DFT results

aqueous cleavage of the Si-O bond of Si(OH)3-OGe(OH)3 (a cluster model of SiGe's oxide) by OH⁻ with N(CH3)4⁺, 1 M pre-complexed etchant, +3 explicit H2O, associative route by PBE0-D3(BJ)/SMD//B3LYP-D4 (remark: this method missed its lab check) => Gibbs energy barrier at 25 °C (largest rise from the reactants or any minimum reached first) 48.9 kJ/mol, log10 of the Eyring rate per bond in s⁻¹ (25 °C, 1 mol/L of preassociated etchant) 4.2